Task: estimate the SevenNet-l3i5 (machine-learned potential) result for tetragonal Mg3SiO5 in P4/nmm, tetragonal.
Answer: VRH shear modulus G 72.76 GPa, E_Hill 185.2 GPa, single-crystal elastic constant C11 245.0 GPa, single-crystal elastic constant C12 59.88 GPa, single-crystal elastic constant C13 104.6 GPa and single-crystal elastic constant C33 196.6 GPa

Task: estimate the SevenNet-l3i5 (machine-learned potential) result for monoclinic PtNiGeSi in P2_1/m, monoclinic.
Answer: VRH shear modulus G 38.33 GPa and E_Hill 105.6 GPa

Q: What does PET-OMat-S (machine-learned potential) give for In5P4As in R3m?
A: The VRH shear modulus G is 29.80 GPa, the E_Hill is 75.90 GPa, the single-crystal elastic constant C11 is 101.7 GPa, the single-crystal elastic constant C12 is 36.65 GPa, the single-crystal elastic constant C13 is 29.11 GPa and the single-crystal elastic constant C33 is 109.3 GPa.

Q: What does SevenNet-l3i5 (machine-learned potential) give for monoclinic Pt12Pd2Au in C2/m, monoclinic?
A: The VRH shear modulus G is 57.16 GPa, the E_Hill is 158.4 GPa, the maximum phonon frequency at Γ (simulation cell) is 179.3 cm-1 and the enthalpy of mixing ΔH_mix from the R-3m end members Pt4Pd and Pt4Au is -13.51 meV/atom.

Task: estimate the r2SCAN+rVV10 result for monoclinic AlB2N2P in Cm, monoclinic.
Answer: VRH shear modulus G 50.01 GPa, E_Hill 124.8 GPa and Hill-averaged Poisson ratio 0.248

Q: What does PET-OMat-S (machine-learned potential) give for tetragonal MoGeSi in I4mm, tetragonal?
A: The VRH shear modulus G is 140.3 GPa, the E_Hill is 332.1 GPa, the single-crystal elastic constant C11 is 324.7 GPa, the single-crystal elastic constant C12 is 113.2 GPa, the single-crystal elastic constant C13 is 80.95 GPa and the single-crystal elastic constant C33 is 373.2 GPa.

Task: estimate the GGA-PBE result for cubic ordered Al0.25Ga0.75Sb in P-43m, cubic (remark: doubtful: the smearing may have much effect on the result).
Answer: VRH shear modulus G 26.42 GPa, E_Hill 64.69 GPa, Hill-averaged Poisson ratio 0.224, empirical Vickers hardness estimate 3.990 GPa, polycrystalline longitudinal sound velocity 3.858 km/s and transverse acoustic velocity vT in polycrystalline form 2.300 km/s

Q: What does DFT-LDA give for zinc-blende Si0.5Ge0.5?
A: The VRH shear modulus G is 62.62 GPa, the E_Hill is 151.2 GPa, the enthalpy of mixing ΔH_mix with respect to pure Fd-3m silicon and Fd-3m germanium is 20.60 meV/atom, the Hill-averaged Poisson ratio is 0.207, the polycrystalline longitudinal sound velocity is 6.459 km/s and the transverse acoustic velocity vT in polycrystalline form is 3.926 km/s.

Task: estimate the MACE-MPA-0 (machine-learned potential) result for monoclinic HfTi2Co3Ge2Si in Pm, monoclinic.
Answer: VRH shear modulus G 75.28 GPa, E_Hill 197.9 GPa, maximum phonon frequency at Γ (simulation cell) 392.6 cm-1 and enthalpy of mixing ΔH_mix from the P3 end members Ti3Co3Ge2Si and Hf3Co3Ge2Si 2.258 meV/atom

Q: What does PET-OMat-S (machine-learned potential) give for rhombohedral Cs3RbAu7Sn2 in R3m, rhombohedral?
A: The VRH shear modulus G is 11.07 GPa, the E_Hill is 29.78 GPa, the maximum phonon frequency at Γ (simulation cell) is 163.6 cm-1, the enthalpy of mixing ΔH_mix from the R-3m end members Cs4Au7Sn2 and Rb4Au7Sn2 is 1.318 meV/atom, the Hill-averaged Poisson ratio is 0.345 and the polycrystalline longitudinal sound velocity is 2.389 km/s.

Q: What does SevenNet-0 (machine-learned potential) give for tetragonal Hf2Zr2SiGe3O16 in P-4m2, tetragonal?
A: The VRH shear modulus G is 81.61 GPa, the E_Hill is 214.9 GPa, the maximum phonon frequency at Γ (simulation cell) is 942.1 cm-1 and the enthalpy of mixing ΔH_mix from the I-4m2 end members HfZrSi2O8 and HfZrGe2O8 is 5.823 meV/atom.

Task: estimate the PET-OMat-S+D3(BJ) (machine-learned potential) result for trigonal ordered InSe0.5S0.5 in P3m1, trigonal.
Answer: VRH shear modulus G 15.69 GPa, E_Hill 39.99 GPa, single-crystal elastic constant C11 71.00 GPa, single-crystal elastic constant C12 24.21 GPa, single-crystal elastic constant C13 14.65 GPa and single-crystal elastic constant C33 35.61 GPa